Calculated properties

According to r²SCAN, BiSb3Si6S18 (P3) has a direction-averaged hole mass m_h (harmonic mean) of 1.685 m0.
According to GGA-PBEsol, BaSrZrMnO6 (F-43m) (remark: not the ground state; doubtful) has a direction-averaged hole mass m_h (harmonic mean) of 2.975 m0.
According to GGA-PBEsol, Ag3ScAl2O6 (C2/m) (remark: doubtful) has a direction-averaged hole mass m_h (harmonic mean) of 2.437 m0.
At the LDA level, YScCu2O4 (P-3m1) (remark: doubtful) shows a direction-averaged hole mass m_h (harmonic mean) of 1.930 m0.
At the r2SCAN+D3(BJ) level, BeAg2SnS4 (I-4) (remark: doubtful) shows a direction-averaged hole mass m_h (harmonic mean) of 0.651 m0.
According to r²SCAN, PbSn4S5 (I4) has a direction-averaged hole mass m_h (harmonic mean) of 0.368 m0.
At the r²SCAN level, HfSn2GeO8 (Immm) shows a direction-averaged hole mass m_h (harmonic mean) of 1.591 m0.
At the MGGAC level, Cs2SeF4Cl2 (I4/m) shows a direction-averaged hole mass m_h (harmonic mean) of 3.842 m0.
According to BLYP, Cs3H2F (Immm) has a direction-averaged hole mass m_h (harmonic mean) of 1.341 m0, a G_H of 8.11 GPa, an aggregate Young's modulus Y (VRH) of 19.83 GPa, a Poisson's ratio (Voigt–Reuss–Hill average) of 0.223 and a longitudinal acoustic velocity (polycrystalline average) of 2.538 km/s.
According to r2SCAN+D3(BJ), Cs2HgSnTe4 (I-42m) has a direction-averaged hole mass m_h (harmonic mean) of 0.570 m0.
According to r2SCAN+rVV10+SOC, Pb2CdSn2S5 (R-3m) (remark: doubtful: the gap is so narrow that the bands may be inverted) has a direction-averaged hole mass m_h (harmonic mean) of 0.139 m0.
At the AM05 level, Mg2ZnV2O8 (C2/m) shows a direction-averaged hole mass m_h (harmonic mean) of 1.574 m0.